Computed values

At the ωB97M-V//ωB97X-D3(BJ) level, the gas-phase dissociative electron attachment e⁻ + ZnCl(NH2) → ZnCl⁻ + NH2 (remark: not checked against measurements) shows a thermochemical threshold at 0 K of 1.35 eV.
According to r²SCAN ΔSCF on r²SCAN+rVV10 geometries, a surface Mo atom (bonded to 10 Mo, and to 3 C of the adsorbate; 0.1 Å above the adsorbate-free surface's top heavy atom) beside reacted PhSH (split into C6H5S (on Mo) and H (on Mo)) on bare Mo(110) slab (adsorbed at an areal density of 0.89/nm²) (remark: its lab check passed, but had no case like this; other products may be lower) has a Mo 3d5/2 core-electron binding energy (CEBE) from EF on a scale anchored to one measured line of 227.81 eV, a Mo 3d5/2 core-level shift with respect to the substrate line of -0.09 eV, a Mo 3d5/2 core-level shift excluding final-state screening, relative to the same line of the substrate of 0.01 eV and a screening component of the substrate-referenced molybdenum 3d5/2 binding-energy shift of -0.10 eV.
According to HSE06, Al on Si's site in a stack of amorphous SiO2 between W(110) electrodes with 1.8 more O per nm² (3.0 Å from the electrode's outer plane at interface 1, in the amorphous SiO2, at a site bonded to 4 O, 8.8×10¹³ per cm²) (remark: one site in one model; includes another atom's leaving its site) has a number of electrons donated to the metal gate by the defect, Bader partitioning of -0.49 and a qB(Al), the net Bader charge of 2.58 e.
According to ωB97M-V//ωB97X-D3(BJ), gaseous Sn(dmamp)2 (name: bis(1-dimethylamino-2-methyl-2-propoxo)tin) has a Sn(5s) character of the hole left by vertical ionisation of 26 %, a Sn(5p) character of the hole left by vertical ionisation of 26 %, an O(2p) character of the hole left by vertical ionisation of 18 %, a N(2p) character of the hole left by vertical ionisation of 14 %, a C(2p) character of the hole left by vertical ionisation of 7 % and an RMS radius of the orbital vacated by vertical ionization of 2.2 Å.
At the rev-vdW-DF2 on r²SCAN+rVV10 geometries level, the reaction Si-OH + H2 → Si-H + H2O of one molecule with one Si-OH bond in amorphous SiO2 network averaging 1/6 OH group per Si atom (model stoichiometry Si36O75H6) (minimum encountered when sampling such bonds) (remark: barely checked against measurements; the glass is a bond-switching model; probably about 0.2 eV too low, to judge by coupled cluster on molecules) shows a saddle-point energy (isolated molecule + pristine glass taken as zero) of 2.10 eV.
According to PBE0-D3(BJ), gaseous NbF3 (remark: a ground state's spin is unsure) has an EBS(MS = 0) − E(S = 1) of 15.4 kJ/mol.
At the DD-RSH-CAM level, B on Ga's site in ZnInGaO4 (space group R3m) (remark: the host's gap may be too wide) shows a trap level Et − Ev (+1/0) of 2.45 eV and a trap depth Ec − Et (+1/0) of 2.02 eV.
According to CCSD(T)//ωB97X-D3(BJ), the gas-phase dissociation SiHMe2Cl → SiHMe2 + Cl (remark: not checked against measurements) has a ΔE_diss(0 K) of 4.92 eV.
At the scalar-relativistic r²SCAN level, an isolated pair of neutral Sn and Lu atoms (lowest electronic state found, spin-unrestricted) shows an expectation value of the total spin-squared operator S² at r = 0.9 Å of 3.77, an expectation value of the total spin-squared operator S² at r = 1 Å of 3.76, an expectation value of the total spin-squared operator S² at r = 1.1 Å of 0.76, an expectation value of the total spin-squared operator S² at r = 1.2 Å of 0.76, an expectation value of the total spin-squared operator S² at r = 1.3 Å of 0.76 and an expectation value of the total spin-squared operator S² at r = 1.4 Å of 0.76.
At the r²SCAN ΔSCF level, a Zn-for-In substitution (ZnIn) in cubic In2O3 (charge -1, on the In site with 6 O at 2.18 Å, atom: O with 3 In at 2.11 to 2.20 Å and 1 Zn at 2.17 Å, 2.2 Å from the defect) (remark: such values missed their lab check) shows a binding-energy shift of the O 1s photoemission peak from its position in the defect-free material of -0.68 eV, an initial-state term of ΔEB(O 1s) (defective minus perfect crystal) of -0.66 eV and a final-state contribution to the O 1s core-level shift relative to the perfect crystal of -0.02 eV.
According to B2GP-PLYP-D3(BJ)//ωB97X-D3(BJ), the gas-phase dissociative ionization e⁻ + CF3CF=CHF → CHFCFCF2⁺ + F + 2 e⁻ (parent molecule: (Z)-1,2,3,3,3-pentafluoropropene) (remark: this method's mean absolute error is over its lab check's limit) has a thermochemical threshold at 0 K of 12.86 eV.
According to RPBE + harmonic transition-state theory on rescaled r²SCAN geometries and vibrations, O_i migration in TiSi (space group No. 62) (∥ [010] (fastest axis), P_O2 = 1 bar, hypothetical dilute solid solution with no compound formed) (remark: not checked against measurements; beyond the dilute limit, so only a formal value) has a log₁₀[Φ/(atoms m⁻¹ s⁻¹)] at 100 °C of 20.0, a log₁₀[Φ/(atoms m⁻¹ s⁻¹)] at 400 °C of 18.9 and a log₁₀[Φ/(atoms m⁻¹ s⁻¹)] at 800 °C of 18.4.
At the CCSD(T)//PBE0-D3(BJ) level, the gas-phase reaction Si(NiPr2)(OMe)3 → Si(NHiPr)(OMe)3 + propene (remark: not checked against measurements) shows a ΔH‡_298K for a single step of 291.0 kJ/mol.
According to rev-vdW-DF2//r²SCAN+rVV10, initially bare GaN(10-10), after adsorbing 2.0 HCl per nm² (0.99 nm² cell) has a vacuum potential energy step change from the unmodified surface, relative to the deep-slab potential of 0.74 eV.
At the r²SCAN+rVV10 level, the reaction Si-O + HBr → Si-Br + H-O of one molecule with one Si-O bond in OSG (SiCOH) with a Si-CH2-Si to Si-O-Si ratio of 1:3 (Si32C16O48H32 cell) (mean from a sample of 3 typical bonds) (remark: barely checked against measurements; the glass is a bond-switching model; probably about 0.2 eV too low, to judge by coupled cluster on molecules; at some sites the attacked bond doesn't fully break) shows a saddle-point energy (isolated molecule + pristine glass taken as zero) of 1.50 eV and an ETS − E(lowest state of the molecule beside the bond) of 1.44 eV.
According to rev-vdW-DF2//r²SCAN+rVV10, the reaction O-H* + MoCl5 → O-MoCl4* + HCl at a full inhibitor layer of (dimethylamino)trimethylsilane (bound by SiMe3(NMe2) + H* → SiC3H9* + C2H7N; 2.8 per nm²) on amorphous SiO2 with 4.1 OH per nm² (1.45 nm² cell) (remark: not checked against measurements; an unconfirmed saddle; one patch of a glass that a learned potential made; the slab has a lower form) has an energy of the transition state with respect to the separated reactants of 1.91 eV, an activation barrier relative to the adsorbed state of 2.42 eV and a change in transition-state energy on inhibition, inhibited minus uninhibited, most favourable site on each surface of 2.22 eV.
At the RPBE//r²SCAN+rVV10 level, the etch step *Ti + *OH + HCl(g) → *Ti-Cl + H2O(g) (HCl turning OH into H2O; once the site has reacted with 1 HCl) on adsorbate-free rutile-type TiO2(110) (lateral cell area of 1.15 nm²) (remark: not checked against measurements; a better way to the gas may need less; no saddle was found; sensitive to the slab's thickness) shows an overall energy barrier, desorption included (largest energy rise from any state to any later state) of 0.83 eV.
According to vdW-DF2, MoCl5 adsorbed on a bare NiAl(110) slab (coverage 1.08 × 10¹⁴ cm⁻², molecular state) (remark: the same calculation in r2SCAN+rVV10 missed its lab check) has an Ead (negative values indicate attraction to the surface) of -2.50 eV.
According to r2SCAN, Sn-doped Si (Fd-3m, 9.2×10²⁰ cm⁻³, 1.85 at.% substitutional Sn) (neutral dopants in a periodic supercell, undoped r2SCAN lattice parameters, without SOC) (remark: the same calculation in HSE06 missed its lab check) has a calculated doping-induced change in the separation of the host-like conduction and valence band edges of -0.059 eV.
According to harmonic transition-state theory on r²SCAN+rVV10//rev-vdW-DF2, the reaction Mo((CH3)3CN)2(N(CH3)2)* → Mo((CH3)3CN)2* + N(CH3)2* on Si-terminated Mo3Si(110) (remark: the same calculation in rev-vdW-DF2 missed its lab check on barriers) has a log10 k_fwd (s⁻¹) at 200 °C of 7.6, a log10 k_fwd (s⁻¹) at 300 °C of 8.5, a log10 k_fwd (s⁻¹) at 400 °C of 9.1 and a common logarithm of the rate constant of the back reaction in s⁻¹ per site, at 300 °C and unit coverages of 3.6.
According to r2SCAN, an In atom (bonded to 5 O; 2.75 Å from the defect) at interstitial H (charge +1; as a hydroxyl; nearest metals Zn at 2.4 Å, Ga at 2.5 Å, In at 2.6 Å, In at 2.7 Å and In at 2.7 Å) in amorphous multicomponent oxide with In, Ga and Zn cations in a mole ratio of 2:1:1 (remark: not checked against measurements; a learned potential made the glass; without the cell's charged background, about 0.2 eV higher per unit of positive charge; with the core hole its sign may differ) has an initial-state indium 1s core-electron binding energy minus its mean value in the film without defects of 0.23 eV and an initial-state In 1s core-level shift (CLS) from the same atom's binding energy in the pristine structure of 0.16 eV.
At the PBEsol level, the band of the wag of GeH2 bonded to Ge and Si (one mode per cell) at the reacting site after the step Ge2H6(g) → Ge2H5* + H* (at neighbouring atoms of two dimers in one row (bare Si and bare Si)) on bare Si(001)-2×1 (lateral cell size 2.4 nm²) (remark: not checked against measurements; the product may have lower forms; rough, from few k-points) shows an infrared band strength per cell, summed over the two in-plane axes of 21 km/mol.
At the PBEsol level, an Au cluster of 6 atoms on θ-TaN(0001) with the next N layer fully replaced by NH (best structure from the search, no reaction with the substrate) (remark: the same calculation in r2SCAN+rVV10 missed its lab check; a larger cell may hold a lower, longer shape; an idealized termination) shows a binding energy per atom relative to isolated adatoms (positive = bound) of 1.04 eV, an energy required to detach a single atom from the cluster onto the bare surface as an isolated adatom of 1.61 eV, a formation energy per atom with respect to bulk metal of 1.33 eV, an Eb/n relative to isolated gas-phase atoms (positive = bound) of 2.40 eV, an energy required to break up into separate 4- and 2-atom clusters on the surface of 1.68 eV and an energy required to break up into separate 3- and 3-atom clusters on the surface of 1.70 eV.
At the optB86b-vdW on r²SCAN geometries level, Ru migration by the vacancy mechanism in NbB2 (space group P6/mmm) (on Nb's site, paired with a vacancy of Nb) (remark: not checked against measurements; an upper bound; a lower path may be missing; activation energies built on it missed their lab check) shows an Em in the (001) plane of 4.67 eV, an upper limit on the migration energy for diffusion in all three dimensions of 7.65 eV and a highest saddle-point energy for solute jumps, relative to the most stable solute–vacancy pair of 2.68 eV.